## Pb2Mn3(HPO4)2(PO4)2 in P2_1/c
DFT (r2SCAN) results
theoretical band gap: 3.10 eV

## KLaSi in P6_3/mmc
DFT (r2SCAN) results
theoretical band gap: 0.00 eV

## TiNb2InB4 in P-6m2
DFT-PBE results
theoretical band gap: 0.00 eV

## PSOF7 in P-1, non-spin-polarized
r²SCAN+D4 results
theoretical band gap: 5.97 eV